DD-r2SCANH predicts that CsRb2InBr4 in P2/m has a calculated minimum vertical band gap of 5.526 eV.

SOGGA gives Ag<sub>2</sub>GeSiS<sub>4</sub> in Fmm2, No. 42 a calculated minimum vertical band gap of 1.073 eV.

PBEsol gives SnMgLi<sub>2</sub>S<sub>4</sub> in P2/m, No. 10 a calculated minimum vertical band gap of 0.716 eV.

PBEsol predicts that AlB<sub>2</sub>N<sub>3</sub> in Imm2, No. 44 has a calculated minimum vertical band gap of 3.125 eV.

MS-PBEl gives Al<sub>4</sub>InAs<sub>4</sub>Sb in I-4m2, No. 119 a calculated minimum vertical band gap of 1.227 eV.

r2SCAN+rVV10 gives Ge<sub>2</sub>TeSe<sub>4</sub>S<sub>2</sub> in C2, No. 5 (in the unit cell of Sn<sub>2</sub>TeSe<sub>4</sub>S<sub>2</sub>) a calculated minimum vertical band gap of 0.972 eV.

HSE06 predicts that AuLaO<sub>2</sub> in R-3m, No. 166 has a calculated minimum vertical band gap of 3.897 eV.

M08-HX gives SnSi<sub>3</sub> in Imm2, No. 44 (+1.6% uniaxial deformation along [001]) a calculated minimum vertical band gap of 2.793 eV.

r²SCAN predicts that β-TeO<sub>3</sub> (-1.5% equibiaxial strain in (11-20)) has a calculated minimum vertical band gap of 2.214 eV.

B1WC predicts that As<sub>2</sub>SSe<sub>2</sub> in R-3m, No. 166 (+1.5% equibiaxial strain in (0001)) has a calculated minimum vertical band gap of 0.886 eV.

DSH predicts that BaB2SnO6 in R-3 has a calculated minimum vertical band gap of 8.140 eV.

HSE06 predicts that SnZnCuAgTe<sub>4</sub> in I-4, No. 82 (in the unit cell of AgCuZnGeTe<sub>4</sub>) has a calculated minimum vertical band gap of 0.509 eV.